Calculated properties

Q: What does r²SCAN with HSE06 band edges give for a vacant magnesium site (VMg) in alpha-anhydrous magnesium sulfate (remark: further charges may be stable)?
A: The zero-phonon line energy E_ZPL for capture of an electron by the defect with charge -1 is 4.99 eV, the structural relaxation energy after a defect of charge -1 captures an electron is 1.61 eV, the mean energy of the phonons coupled to electron capture by a center of charge -1 is 107 meV, the lower bound on the Huang–Rhys factor S for electron capture in charge state -1 is 15.0, the classical electron capture barrier ΔEb (initial charge -1) is 1.77 eV and the PL peak position for radiative electron capture by the -1 charge state is 3.38 eV.

Task: estimate the DD-RSH-CAM result for niobium at the molybdenum position (NbMo) in Bi₁₀Mo₃O₂₄ (C2) (Wyckoff position 4c at (0.13, 0.96, 0.93)).
Answer: (-1/+1) CTL above the VBM 1.39 eV and (-1/+1) CTL below the CBM 3.19 eV

Q: What does r2SCAN give for the (10-11) face of MnNb₃S₆ (P6₃22) (Nb termination above S, S, Nb, S, S, Nb, S, S, Nb, S and Mn and, on the other side, S termination above S, Nb, S and Mn)?
A: The average surface energy of the two slab faces is 1.28 J/m2 and the mean direction-averaged surface stress (tensile positive) is 0.6 N/m.

Q: What does r²SCAN+rVV10 with HSE06 band edges give for Te vacancy in CuGa3As2Te2 (P-4m2) (remark: further charges may be stable)?
A: The (-2/-1) CTL above the VBM is 0.20 eV and the (-2/-1) CTL below the CBM is 0.73 eV.

Q: What does r²SCAN with HSE06 band edges give for a hydrogen interstitial (Hᵢ) in AuAsO₄ (C2/c)?
A: The (0/+1) CTL above the VBM is 1.92 eV and the donor ionization energy (0/+1) is 1.80 eV.

Task: estimate the r²SCAN+rVV10 result for the (001) face of thorium nitride iodide (P4/nmm) (I termination above Th, from the bulk band edges).
Answer: IP 6.18 eV

Q: What does r²SCAN with HSE06 band edges give for a vacant calcium site (VCa) in Ca₂Ge₇O₁₆ (P-4b2) (growth conditions giving the lowest defect formation energy) (remark: further charges may be stable)?
A: The defect formation energy ΔHD,q (q = +4, EF = EV) is 3.70 eV, the defect formation energy ΔHD,q (q = +3, EF = EV) is 3.44 eV, the defect formation energy ΔHD,q (q = +2, EF = EV) is 3.81 eV, the defect formation energy ΔHD,q (q = +1, EF = EV) is 4.58 eV, the defect formation energy ΔHD,q (q = 0, EF = EV) is 5.51 eV and the defect formation energy ΔHD,q (q = -1, EF = EV) is 6.45 eV.

Task: estimate the r2SCAN result for the (110) face of Ba₃GaO₅ (I4/mcm) (half a layer of O termination above Ba).
Answer: work function Φ 3.42 eV

Task: estimate the HSE06 result for the tungsten–hydrogen complex (W_Mo–Hᵢ) in 2H-moly disulfide (P6₃/mmc) (remark: shallow levels aren't counted).
Answer: max. stable charge state 1 e and lower limit of the stable charge-state range -1 e

Task: estimate the r2SCAN result for the oxygen–vacancy complex (OF–VCa) in fluorite calcium difluoride (remark: O_F–v_Ca(+1) can rearrange into a lower defect; the host may rearrange around O_F–v_Ca(+1); O_F–v_Ca can rearrange into a lower defect; the host may rearrange around O_F(+1); the host may rearrange around v_Ca(0)).
Answer: E_bind (positive if bound) for (O_F-Va_Ca)[+1] from O_F[+1] + Va_Ca[0] 3.09 eV

Task: estimate the HSE06 result for interstitial Li in magnesite (MgCO3) (R-3c) (remark: further charges may be stable).
Answer: (0/+1) CTL above the VBM 5.15 eV and donor ionization energy (0/+1) 2.02 eV

Task: estimate the r²SCAN with HSE06 band edges result for nitrogen at the oxygen position (NO) in MgPt₃O₆ (Cmmm) (Wyckoff position 8p at (0.21, 0.37, 0)).
Answer: acceptor ionization energy (-1/0) 0.40 eV and (-1/0) CTL below the CBM 0.93 eV

Q: What does HSE06 give for a cadmium antisite on the indium site (CdIn) in CdIn₄As₄S (R3m) (position 3a, x/a = 0, y/b = 0, z/c = 0.4)?
A: The acceptor ionization energy (-1/0) is 0.04 eV and the (-1/0) CTL below the CBM is 0.44 eV.

Q: What does r2SCAN give for the (110) surface of antifluorite Mg2Ge (Fm-3m) (ending in half a plane of Mg2Ge over Mg2Ge)?
A: The perpendicular relaxation of the outermost magnesium atoms away from the slab's central plane is -0.12 angstrom and the perpendicular relaxation of the outermost germanium atoms away from the slab's central plane is 0.04 angstrom.

Q: What does r2SCAN give for the hafnium–vacancy complex (HfGe–VGe) in α-quartz germanium(IV) oxide (remark: Hf_Ge–v_Ge(-4) may not be converged)?
A: The metastable (-4/-3) CTL above the VBM is 3.40 eV.

Task: estimate the r2SCAN result for the (010) face of CuIrF₆ (P-1) (F termination above 2 F, from the bulk band edges).
Answer: IP 7.60 eV

Task: estimate the r2SCAN result for the (111) face of L12 Fe₃Pt (Pm-3m) (Fe₃Pt termination above Fe₃Pt).
Answer: perpendicular relaxation of the outermost iron atoms away from the slab's central plane -0.01 angstrom and perpendicular relaxation of the outermost platinum atoms away from the slab's central plane -0.05 angstrom

Task: estimate the r2SCAN result for the (101) surface of YCoGa (Pnma) (ending in Y over YGa).
Answer: mean tensile surface stress (τ11 + τ22)/2 1.4 N/m

Task: estimate the r²SCAN+rVV10 with HSE06 band edges result for interstitial Mg in MgZnTe2 (I-42d).
Answer: zero-phonon line energy E_ZPL for capture of a hole by the defect with charge +1 2.00 eV, Franck–Condon shift for hole capture at charge +1 0.39 eV, luminescence band maximum for radiative capture of a hole by the defect with charge +1 1.60 eV and luminescence band width at 300 K for capture of a hole by the defect with charge +1 0.34 eV

Task: estimate the r²SCAN with HSE06 band edges result for lithium at the strontium position (LiSr) in SrY₂S₄ (Pnma) (remark: further charges may be stable).
Answer: (-1/+1) CTL above the VBM 0.29 eV and (-1/+1) CTL below the CBM 2.47 eV

Task: estimate the r²SCAN with HSE06 band edges result for nitrogen at the oxygen position (NO) in Bi₁₂TiO₂₀ (I23) (Wyckoff 8c, x = 0.19, y = 0.19, z = 0.19, in the chemical potential limit that most favors the defect).
Answer: defect formation energy ΔHD,q (q = +3, EF = EV) -0.39 eV, defect formation energy ΔHD,q (q = +2, EF = EV) 0.84 eV, defect formation energy ΔHD,q (q = 0, EF = EV) 3.50 eV and defect formation energy ΔHD,q (q = -1, EF = EV) 4.54 eV

Q: What does r²SCAN with HSE06 band edges give for Mg on Lu's site in LuY3O6 (C2) (site 4c at 0.25 0.28 0.22)?
A: The number of unpaired electrons per defect of charge +1 is 0.00, the number of unpaired electrons per defect of charge 0 is 1 and the number of unpaired electrons per defect of charge -1 is 0.00.

Q: What does r²SCAN+rVV10 give for the (1-10) surface of C7H12Li2O11S (P-1) (ending in Li over O and H)?
A: The perpendicular relaxation of the outermost lithium atoms away from the slab's central plane is -0.42 angstrom.

Task: estimate the r2SCAN result for the (10-11) face of Cu₂Cr₃GeS₈ (R-3m) (Cr termination above Cu and, on the other side, Cu termination above 4 S).
Answer: average surface energy of the two slab faces 0.96 J/m2 and mean direction-averaged surface stress (tensile positive) -0.3 N/m

Task: estimate the r2SCAN result for the (10-10) face of Ti₃Fe₂Ga₃ (P-62m) (half a layer of TiGa termination above Ga).
Answer: perpendicular relaxation of the outermost titanium atoms away from the slab's central plane -0.25 angstrom and perpendicular relaxation of the outermost gallium atoms away from the slab's central plane -0.05 angstrom

Q: What does r2SCAN give for the (10-10) face of Hf₃Ti₃NiSb₂ (P-62m) (Hf termination above Sb)?
A: The magnetization integrated within the sphere around each topmost Ti atom is 0.57 μ_B.

Task: estimate the r²SCAN with HSE06 band edges result for Li on Ca's site in Sr2CaMoO6 (P21/c) (in the growth that favours it most).
Answer: defect formation energy ΔHD,q (q = +1, EF = EV) 0.28 eV, defect formation energy ΔHD,q (q = 0, EF = EV) 1.22 eV and defect formation energy ΔHD,q (q = -1, EF = EV) 2.35 eV

Task: estimate the r²SCAN+rVV10 result for Ag₃SeI (P2₁).
Answer: volume 24.4 A^3/atom

Task: estimate the r²SCAN with HSE06 band edges result for oxygen at the antimony position (OSb) in Li₃HoSb₂ (P-3m1) (growth conditions giving the lowest defect formation energy).
Answer: E_form (EF at midgap) 2.30 eV

Task: estimate the r²SCAN+rVV10 result for the (110) surface of Sr3BiN (Pm-3m) (ending in half a plane of Sr over SrBiN) (remark: The ionisation energy lies outside the usual range, so it may be wrong).
Answer: surface energy γ 0.88 J/m2

Q: What does HSE06 give for the (110) face of potassamide (P2₁/m) (H termination above H and KN, from the bulk band edges)?
A: The conduction band minimum below the vacuum level is 0.04 eV.

Task: estimate the r2SCAN result for the (001) face of Sc₅Ge₂Te₂ (Cmce) (2 Sc termination above Ge).
Answer: mean tensile surface stress (τ11 + τ22)/2 0.3 N/m